DFT results

## rhombohedral SrLu2HfO6 (space group No. 148), +2% biaxial strain parallel to (0001)
HSE06 results
unit-cell parameter a: 5.987 angstrom
c lattice constant: 14.89 angstrom
crystallographic density Dx: 7.672 g/cc
avg. NN distance rNN: 2.169 angstrom
minimum distance from Sr to its nearest neighbors: 2.558 angstrom
d_max from Sr to its first coordination shell: 2.558 angstrom

## cubic MnPt2Sb (space group No. 225)
PET-OMat-S (machine-learned potential) results
average volume per atom: 17.2 Å3/atom

## tetragonal Co3Zn2Al (space group No. 139)
PET-OMat-S (machine-learned potential) results
elastic tensor component C44: 126.4 GPa
Hill-averaged Poisson ratio: 0.281
aggregate compressional wave velocity VP: 5.891 km/s
polycrystalline transverse sound velocity: 3.250 km/s
Debye temperature derived from elastic moduli: 473.6 K

## antifluorite K2O
r2SCAN results
VRH shear modulus G: 14.81 GPa
E_VRH: 38.57 GPa
elastic tensor component C11: 67.41 GPa
elastic tensor component C12: 14.99 GPa
elastic tensor component C44: 9.91 GPa

## Sr3MgV2O9 (space group P-3m1)
PBE+U results
average volume per atom: 12.1 Å3/atom

## tetragonal Nb2CoZn (space group No. 123)
rMS-RPBEl results
average DOS within approximately ±0.2 eV of the Fermi level: 0.802 states/eV per atom
average electron speed at the Fermi level: 3.194 10⁵ m/s

## orthorhombic In3BP3As (space group No. 38)
PBEsol results
formation energy: 0.07 eV/atom

## rhombohedral SrBi2SnO6 (space group No. 146), -2.4% biaxial strain parallel to (10-10)
LAK results
electron effective mass m*: 0.65 m0

## Hf4Pt3Pd (space group Pm)
PBEsol results
bulk elastic modulus: 185 GPa

## KScSiSe2S2 (space group P21), on the lattice of KYSiSe2S2
HSEsol results
calculated smallest direct gap: 2.902 eV

## MgZnGa2Al2O8 (space group Imm2), -1.5% biaxial strain in the (001) plane
evGW0@r2SCAN results
calculated smallest direct gap: 6.528 eV
median energy of optical transitions: 14.63 eV

## trigonal Ti2SiCrC4 (space group No. 156), at the lattice parameters of Ti2SiMoC4
PBEsol results
net magnetization: 0.23 Bohr magnetons per atom

## trigonal CoAg2CuIn2 (space group No. 156)
SOGGA results
calculated energy gap: 0.00 eV

## orthorhombic PbH3Br (space group No. 36), P = 2.5 GPa
rev-vdW-DF2 results
remark: doubtful
harmonic average of the effective mass of holes over crystal directions: 0.865 m0

## tetragonal Sc2Ir (space group No. 140)
PBEsol results
average DOS within approximately ±0.2 eV of the Fermi level: 1.171 states/eV per atom

## hexagonal Zr6FeSb2 (space group No. 189)
HSE06 results
average volume per atom: 21.0 Å3/atom

## tetragonal Ba2IrRhBi2F2 (space group No. 115)
PET-MAD-S 1.6 (machine-learned potential) results
softest optical mode frequency at q = 0 (negative if unstable): 52.22 1/cm

## tetragonal K2NiH4 (space group No. 139)
PET-OMat-S (machine-learned potential) results
remark: without LO-TO splitting
highest Γ-point phonon frequency: 1773 1/cm

## tetragonal BaSr3Zr4O12 (space group No. 111), -0.5% biaxial strain parallel to (001)
r2SCAN results
calculated energy gap: 4.11 eV

## monoclinic InBiSb2S3Te3 (space group No. 8), 100% unlike-species pairs, Cm ordering
SevenNet-0+D3(BJ) (machine-learned potential) results
bulk elastic modulus: 32 GPa

## monoclinic C6H8As2O4S (space group No. 11)
TASK results
harmonic average of the effective mass of holes over crystal directions: 0.866 m0

## monoclinic AuAg2Bi4 (space group No. 12)
HSE06 results
average volume per atom: 26.4 Å3/atom

## triclinic TiSOCl6 (space group No. 2), -3% biaxial strain parallel to (001)
HSE06+D3(BJ) results
calculated smallest direct gap: 3.666 eV

## LuBr3 (space group P63/m)
r2SCAN results
remark: doubtful
electron effective mass m*: 1.08 m0